First-principles data

When orthorhombic SrSbAs (Cmm2, orthorhombic) is calculated with HSE, the theoretical bandgap is 0.00 eV.
We ran HSE on trigonal Sr$_{2}$CaBi$_{2}$ (P-3m1, trigonal) and found that its theoretical bandgap is 0.52 eV.